Computed values

Q: What does vdW-DF-C09 give for Cu2InLaO4 (P-3m1) (remark: without LO-TO splitting)?
A: The highest phonon wavenumber at q = 0 (without LO–TO splitting) is 691 cm-1.